Within PET-OMat-S (machine-learned potential), Ga2InAlP4 (P3m1, no. 156) (P3m1 ordered phase, 20% dissimilar pairs) is found to have a configurational energy relative to the ordered P3m1 structure containing 40% unlike pairs of -1.880 meV/atom.

Within DFT-LDA, Mg2CdZnO4 (P3m1, no. 156) (P3m1 ordered phase, 10% dissimilar pairs) (remark: doubtful: it includes the strain energy of another functional's geometry) is found to have a configurational energy relative to the ordered P3m1 structure containing 40% unlike pairs of 4.207 meV/atom.